Simulation summary

crystal; case; functional; result
gaseous RuCl2(CO)4; name: tetracarbonyldichlororuthenium; ωB97M-V//ωB97X-D3(BJ); "Ru 4d share of the extra electron's orbital in the fragmented anion 46 %; C 2p share of the extra electron's orbital in the fragmented anion 16 %; C 2s share of the extra electron's orbital in the fragmented anion 14 %; Cl 3p share of the extra electron's orbital in the fragmented anion 10 %; O 2p share of the extra electron's orbital in the fragmented anion 7 %; share of the extra electron's orbital in the fragmented anion that lies outside the free atoms' occupied shells 6 %"
gaseous Ru(CO)4(OH2); name: aquatetracarbonylruthenium; ωB97M-V//ωB97X-D3(BJ); "Ru 4d share of the extra electron's orbital in the fragmented anion 34 %; C 2p share of the extra electron's orbital in the fragmented anion 28 %; O 2p share of the extra electron's orbital in the fragmented anion 15 %; C 2s share of the extra electron's orbital in the fragmented anion 10 %; share of the extra electron's orbital in the fragmented anion that lies outside the free atoms' occupied shells 7 %; root-mean-square radius of the extra electron's orbital in the fragmented anion 1.9 Å"
gaseous RuBr2(CO)4; name: dibromotetracarbonylruthenium; ωB97M-V//ωB97X-D3(BJ); "Ru 4d share of the extra electron's orbital in the fragmented anion 45 %; C 2p share of the extra electron's orbital in the fragmented anion 15 %; C 2s share of the extra electron's orbital in the fragmented anion 14 %; Br 4p share of the extra electron's orbital in the fragmented anion 12 %; O 2p share of the extra electron's orbital in the fragmented anion 7 %; share of the extra electron's orbital in the fragmented anion that lies outside the free atoms' occupied shells 6 %"